DFT results

Compound & Symmetry & System & Functional & Remark & Surface energy [J/m²] \\
\hline
AgCuSe & C2/m & (010) surface & r2SCAN meta-GGA & may be polar & 0.3 \\
Li$_3$Ag$_2$AuGa$_4$Al$_2$O$_{12}$ (401) & C2/m & - & r2SCAN meta-GGA & may be polar & 1.1 \\
ordered Ba$_{0.5}$Ca$_{0.5}$Te (10-14) & R-3m & - & r2SCAN+rVV10 & - & 0.4 \\
CaMn$_2$P$_2$ (10-10) & P-3m1 & - & r2SCAN meta-GGA & - & 1.3 \\
Ni$_4$Ga$_3$Te (0001) & R3m & without spin polarization & r2SCAN meta-GGA & - & 0.3 \\
NbPt$_5$Si (112) & P4/mmm & - & r2SCAN+rVV10 & - & 1.9 \\
Sr$_2$CaF$_6$ (105) & I4/mmm & - & r2SCAN+rVV10 & - & 0.7 \\
monoclinic barium carbonate (110) & P2$_1$/m & - & r2SCAN+rVV10 & - & 0.5 \\
Na$_2$CaMo$_6$Se$_8$ (11-1) & P1 & - & r2SCAN meta-GGA & - & 0.5 \\
NaLiSc2Te4 & R-3m & (0001) surface & r2SCAN+rVV10 & may be polar & 0.8 \\
BaSiO3 & Pnma & (110) surface & r2SCAN meta-GGA & - & 0.7 \\
ThB$_2$C$_2$ (111) & P4/mbm & - & r2SCAN meta-GGA & - & 1.5 \\
La$_8$Rh$_7$ (10-11) & P-3m1 & - & r2SCAN meta-GGA & - & 1.0 \\
Gd$_2$Mg$_3$Si$_3$O$_{12}$ (101) & I4$_1$/acd & - & r2SCAN meta-GGA & - & 1.7 \\
LiCu$_3$AlSbO$_6$ (13-1) & C2 & - & r2SCAN meta-GGA & - & 1.0 \\
Mg$_6$Zn$_5$In$_2$Sb$_2$O$_{18}$F$_2$ (100) & I-4 & - & r2SCAN meta-GGA & - & 1.3 \\